First-principles data

Task: estimate the HISS result for Sn3GeSi8 [No. 156].
Answer: calculated largest eigenvalue gap in the neighborhood of the Fermi level 0.728 eV and calculated energy gap between occupied and unoccupied states 0.728 eV